{"compound": "SiO2: α-quartz with 1 O, 1 P and 3 H added, and 1 Si removed, in charge state +1, structure a8c94d", "method": "PBEsol", "energy relative to the initial configuration [eV]": -0.81}
{"compound": "Si: the Si(001) surface with 2 Sn and 1 H added, structure 1c7173", "method": "r2SCAN", "energy relative to the initial configuration [eV]": -0.72}
{"compound": "GaN: the GaN(10−10) surface with 1 Ga and 4 H added, structure 07ff36", "method": "r2SCAN", "energy relative to the initial configuration [eV]": -0.89}
{"compound": "Cu: the Cu(111) surface with 1 O and 1 Si added, structure eebff7", "method": "PBEsol", "energy relative to the initial configuration [eV]": -0.25}
{"compound": "Al2O3: α-Al2O3 with 1 C and 2 Ga added, and 1 Al and 1 O removed, in charge state −1, structure d759d7", "method": "PBEsol", "energy relative to the initial configuration [eV]": -0.05}
{"compound": "InSe: monolayer InSe with 3 O and 1 Se added, structure 9dacbf", "method": "PBEsol", "energy relative to the initial configuration [eV]": -5.39}
{"compound": "InAs: InAs with 4 As added, in charge state +1, structure 7b50f1", "method": "PBEsol", "energy relative to the initial configuration [eV]": 2.42}
{"compound": "MgO host cell + 2 B + 1 C − 1 Mg (total charge −2, structure no. 522686)", "method": "PBEsol", "energy relative to the initial configuration [eV]": 0.14}
{"compound": "HfO2: the (−111) surface of monoclinic HfO2 with 1 N and 3 H added, and 2 O removed, structure 8e4af6", "method": "PBEsol", "energy relative to the initial configuration [eV]": -1.81}
{"compound": "Ge: the Ge(001) surface with 1 O, 2 P and 2 H added, structure 4b2bb1", "method": "PBEsol", "energy relative to the initial configuration [eV]": -0.45}
{"compound": "SiC: 4H-SiC with 3 O added and 1 C removed, in charge state +2, structure 507dce", "method": "r2SCAN", "energy relative to the initial configuration [eV]": -2.75}
{"compound": "BN: monolayer hexagonal BN with 2 B and 2 O added, and 1 N removed, structure 6a1f10", "method": "r2SCAN", "energy relative to the initial configuration [eV]": -0.33}
{"compound": "InP: InP with 2 C and 2 O added, and 1 In and 1 P removed, in charge state −2, structure ab913e", "method": "PBEsol", "energy relative to the initial configuration [eV]": -2.52}
{"compound": "TiN: the TiN(001) surface with 2 Cl and 1 H added, and 1 Ti removed, structure 6094ad", "method": "PBEsol", "energy relative to the initial configuration [eV]": 0.32}
{"compound": "In2O3: In2O3 with 4 F added and 1 O removed, in charge state −1, structure 9b08a3", "method": "PBEsol", "energy relative to the initial configuration [eV]": 0.23}
{"compound": "ZrO2: monoclinic ZrO2 with 2 Al and 1 O added, and 2 Zr removed, in charge state −1, structure eb7a87", "method": "PBEsol", "energy relative to the initial configuration [eV]": -0.98}